Sc2HfIr2 intermetallic in P-3m1, #164, +2.25% strain along the [11-20] axis, no transverse cell relaxation / DFT-HSE06 / density of states within about 0.2 eV of the Fermi level 0.521 states/eV per atom / energy relative to the unstrained cell 6.771 meV/atom / uniaxial stress, positive in tension 4.763 GPa
ordered Sn2.5Ge0.5C2 in I-4, #82 / DFT (LDA) / formation energy 0.79 eV/atom